Simulation summary

Compound  Space group  Case  Method  Remark  Result
Y2Sc2CSn2  I4/mmm  -  MACE-MPA-0 (machine-learned potential)  -  energy of formation -0.86 eV per atom
Ti2C  Fd-3m  Ge substituting for Ti, 1 in 32  HISS  -  density of states within about 0.4 eV of the Fermi level 0.352 states/eV per atom
ordered InTe0.125S0.375Se0.5  Pm  neutral Se vacancy defect (site 3 of 4), 32 atoms per supercell  HSEsol  -  calculated widest gap near the Fermi level 0.833 eV; calculated gap between filled and empty levels 0.833 eV
Cu5SbAs2Se8  P1  far pair  r²SCAN  -  density of states within about 0.4 eV of the Fermi level 0.441 states/eV per atom; interaction energy of the pair (negative for attraction) -0.616 eV
Pd3AgZn  C2/m  (001) surface, 7.0 Å film  r²SCAN  -  density of states within about 0.2 eV of the Fermi level 0.410 states/eV per atom
CoNi2CuAl4  P4mm  neutral Cu vacancy, 32-atom cell  r²SCAN  -  density of states within about 0.4 eV of the Fermi level 0.351 states/eV per atom; spin polarisation near the Fermi level 5.96 %; largest spin moment on one atom 0.799 μB
ZrTeS4  -  nanosheet  r²SCAN  -  ionization potential 6.24 eV
HfNbIn  I4mm  neutral Hf-on-In antisite defect, 27 atoms per supercell  r²SCAN  doubtful: the result may have an error that comes from the set-up or the analysis  mean outward shift of the defect site's first shell of neighbours -0.018 Å